First-principles data

Crystal, Space group, System, Method, Remark, Surface formation energy [J/m^2], experimental value
hcp palladium(10-10) slab, -, 14.1 Å thin film, PET-OMat-S (machine-learned potential), -, 1.3, "Pd (fcc, Fm-3m): mean surface energy 2.1 J/m²"
anatase hafnium dioxide(001) slab, -, 13.2 Å thin film, r2SCAN meta-GGA, doubtful: it includes the strain energy of another functional's geometry, 1.5, -
PtRhO4(010) slab, "Cmmm, no. 65", 12.8 Å thin film, DFT (PBEsol), -, 1.1, -
FeAlF5, Immm, "(100) surface, 9.0 Å film", SevenNet-0 (machine-learned potential), -, 0.6, -
Ag, R-3m, "(11-20) surface, 5.7 Å film", DFT (PBEsol), -, 1.2, Ag (Fm-3m): mean surface energy 1.13 J/m²
hcp lutetium(0001) slab, -, 13.7 Å thin film, PET-OMat-S (machine-learned potential), -, 0.9, -
monoclinic AlGaO3(100) slab, "C2/m, no. 12", 11.7 Å thin film, DFT (PBEsol), -, 0.8, -
rock salt tin monotelluride(001) slab, -, 12.6 Å thin film, DFT (PBE), doubtful: it includes the strain energy of another functional's geometry, 0.1, -
fluorite-type cobalt disilicide(110) slab, "Fm-3m, no. 225", 3.8 Å thin film, r2SCAN meta-GGA, -, 1.8, -
sinoite (disilicon dinitride oxide), -, "(010) surface, 11.0 Å thin film", PET-OMat-S (machine-learned potential), -, 2.1, -
Ti2CN(10-10) slab, "R-3m, no. 166", 4.3 Å thin film, r2SCAN meta-GGA, -, 3.5, -
Al2GaP3(010) slab, "Imm2, no. 44", 5.8 Å thin film, DFT (PBEsol), -, 1.1, -